amorphous SiO2 with 4.1 OH per nm², etch step (*O)3Si(OH) + HF(g) → (*O)2SiF(OH) + *OH (HF breaking the Si-O back bond), at a site where one Si atom starts bonded to O at 1.60, O at 1.63, O at 1.64, O at 1.64 Å, 1.45 nm² cell / RPBE//r2SCAN+rVV10 (remark: r2SCAN+rVV10 missed its lab check on barriers; a higher saddle may lie on the way; one patch of a glass that a learned potential made; one site of one small amorphous model; the surface is metastable, as it has a lower form) / activation energy from the adsorbed state 1.38 eV / saddle-point energy relative to the separated reactants 1.11 eV / activation energy of the reverse reaction 2.16 eV
Si(100)-(2×1) fully terminated by H–Si–Si–OH dimers, all oriented the same way along the row, reaction O-H* + AlMe3 → O-AlMe2* + CH4 (first ligand exchange), A_cell = 1.18 nm² / RPBE//r2SCAN+rVV10 (remark: r2SCAN+rVV10 missed its lab check on barriers) / activation energy from the adsorbed state 0.40 eV / saddle-point energy relative to the reactant asymptote 0.24 eV / reverse barrier from the adsorbed products 1.81 eV